Within r2SCAN+rVV10, the band of the Si-O stretch of OH bonded to Hf and Si (one mode per cell) at the reacting site after the step O-H* + HfCl4 → O-HfCl3* + HCl on a-SiO₂ with 4.1 surface OH sites per nm² (simulation cell of 1.5 nm²) (remark: one small patch, and a learned potential made the glass; the product may have lower forms) is found to have a mean bond distance of the stretching bonds of 1.675 Å, a longitudinal interatomic force constant (Cartesian IFC) of the bond of 18.6 eV/Å² and a share of the assigned vibration in the band of 75 %.